When the Ba_Rb defect in Rb2CdFCl3 [Immm] (1 in every 10 substituted) is calculated with vdW-DF3-opt2 (remark: doubtful: it includes the strain energy of another functional's geometry), the substitution energy E_sub is -1.11 eV.
When the Bi_Sn defect (4-fold site) in Ca2Rh4GaSn3 [C222] (1 in every 9 substituted) is calculated with rMS-RPBEl, the density of states N(E) averaged over approximately EF ± 0.4 eV is 0.479 states/eV per atom.
When the (001) KNaZnO2 surface [C2/c] (film 4.4 angstroms in thickness) is calculated with DFT (r2SCAN), the calculated band gap Eg is 2.25 eV.
We ran DFT-PBEsol on the v_Ti[0] defect in zinc titanium nitride (ZnTiN2) [I-42d] (pure-element reservoirs, 40-atom supercell) and found that its ΔEf is 11.61 eV.
When NaBeP [P4/nmm] is calculated with rMGGAC (remark: doubtful), the conduction-band effective mass is 0.50 mₑ.
When a two-dimensional (2D) nanosheet of NbSe2Br2 [C2/m] (number of layers: 1) is calculated with r²SCAN+D3(BJ)-ATM (remark: doubtful), the hole conductivity effective mass (directional harmonic mean) is 3.555 mₑ.
We ran HISS on a (11-20)-oriented slab of iridium monoboride (IrB) (thickness: approx. 14 Å) and found that its density of states N(E) averaged over approximately EF ± 0.2 eV is 0.264 states/eV per atom.
When the (001) alpha-Sr2CrO4 surface [I4/mmm] (film 6.3 angstroms in thickness) is calculated with DFT (r2SCAN), the density of states N(E) averaged over approximately EF ± 0.2 eV is 0.506 states/eV per atom, the spin polarization near the Fermi level is 100 % and the maximum spin magnetic moment on a single atom is 1.965 μB.
When the (110) Ba2Ca3Ag2 surface [C2/m] (film 8.4 angstroms in thickness) is calculated with hybrid DFT (HSE06), the density of states N(E) averaged over approximately EF ± 0.2 eV is 0.825 states/eV per atom.
We ran r²SCAN+SOC on the Ir_V[0] defect (site 2 of 5) in V14MoIr [P4/mmm] (pure-element reservoirs, 32-atom supercell) (remark: doubtful: it includes the strain energy of another functional's geometry) and found that its ΔEf is -2.10 eV.
We ran SCAN+rVV10 on a sheet of V3CrSe8 [R-3m] (1 layer) and found that its work function is 5.56 eV.
We ran DFT (r2SCAN) on the Ta_Ge defect in stannite-type Cu2HgGeS4 (1 in every 4 substituted) (remark: doubtful) and found that its M_tot per cell is 0.332 μB and its maximum spin magnetic moment on a single atom is 0.160 μB.